Computed values

DFT-r2SCAN run on TaTiGeSi3 in C2, monoclinic finished: resistivity ρ at 300 K = 12.8 μΩ·cm
DFT-PBEsol run on titanium tungsten ruthenium nitride TiW2RuN2 in Imm2, orthorhombic finished: resistivity ρ at 300 K = 64.5 μΩ·cm